Computed values

crystal, symmetry, method, largest Pockels coefficient [pm/V], largest n3r [pm/V], largest n3r over the permittivity along the field [pm/V]
MgZnF₄, "Pnc2, orthorhombic", DFT (r2SCAN), 0.42, 1.35, 0.21
Y₂Ag₂Se₃S, "Cm, monoclinic", DFT (r2SCAN), 1.94, 37.7, 2.25